Computed values

We ran r2SCAN+U+rVV10 on the (010) surface of wolframite-type MnMoO4 (space group P2/c) and found that its semilocal electron affinity is 4.19 eV and its semilocal ionisation energy is 5.90 eV. When the (210) surface plane of tetragonal BaTiO3 is calculated with r²SCAN, the adsorption energy of H2O on a metal or metalloid ion is -0.95 eV, the adsorption energy of NH3 on a metal or metalloid ion is -0.75 eV and the adsorption energy of H2O on a metal or metalloid ion less that of NH3 is -0.20 eV.